Calculated properties

Calculations on Zn/Si co-substituted AlN in the layered hexagonal phase, kept flat, with cation-site fractions of 16.7% and 16.7%, respectively (clamped to the wurtzite phase's (0001) plane at +1% biaxial strain, one quasi-random Al32Zn8Si8N48 cell) with LDA (remark: not checked against measurements) yield an a lattice parameter of 3.110 Å and a cell parameter c of 4.438 Å.